{"formula": "CdSnPSb", "sg": "R3m", "case": "at 6 GPa", "xc": "LAK", "density of states within about 0.2 eV of the Fermi energy [states/eV per atom]": 0.344}